Simulation summary

rutile SnO2 (P42/mnm), F on O's site next to Ga on Sn's site by HSE06 -> charge-state transition level (+/0) referenced to the VBM 0.38 eV, charge-state transition level (+/0) under the CBM 2.46 eV